Crystal & System & Method & Remark & Quadrupole coupling C_Q of ⁷¹Ga [MHz] \\
\hline
amorphous InGaZnO4 of low density (5.53 g/cm³) & Ga atom (bonded to 4 O; 3.59 Å from the defect) at interstitial H (charge -1; as H on metal; nearest metals Zn at 1.7 Å, In at 1.9 Å, Zn at 2.9 Å, In at 2.9 Å and In at 3.4 Å) & LAK on r2SCAN geometries & such values missed their lab check; a learned potential made the glass; usually not the lowest form at this charge; the sign means little, as η is near 1 & 13.4 \\